pre-fluorinated monoclinic ZrO2(-111) (rearranged, F-bearing) that has lost 3.0 O/nm² and gained 2 F in place of each lost atom, removal of one surface atom as ZrF4(g), 1.33 nm² cell by rev-vdW-DF2//r²SCAN+rVV10 (remark: not checked against measurements; a rebuilt layer, which a real surface needn't reach; an upper bound) => removal energy (at the easiest site found, with any ligands taken from the surface) 2.07 eV